First-principles data

Within GGA-PBEsol, ordered InP0.5Sb0.5 (C2, #5) is found to have a bulk modulus B of 53 GPa. Sc4Y4As4Bi3Sb (R3m) was studied in GGA-PBEsol, where its θD^el equals 280.4 K. Within LDA, the point defect Y_i^× in GeP3Te4Y8 (R-3m, #166) (relative to the pure elements, supercell of 32 atoms) (remark: doubtful: it includes the strain energy of another functional's geometry) is found to have a ΔEf of 2.97 eV. The point defect V_Ga^× (site 6 of 6) in ordered Ga0.75Al0.25P (P3m1, #156) (periodic cell with 48 atoms) was studied in LDA (remark: doubtful), where its net spin magnetisation per cell equals 0.286 μ_B and its largest atomic spin magnetic moment equals 0.067 μ_B.